When Rh (Fm-3m, No. 225) (in compression along [100], other stresses relaxed) is calculated with r2SCAN (remark: past the first instability in r2SCAN), the shortest Rh-Rh distance (among the unstrained crystal's neighbours, at the highest stress) is 2.61 Å and the longest Rh-Rh distance (among the unstrained crystal's neighbours, at the highest stress) is 2.83 Å.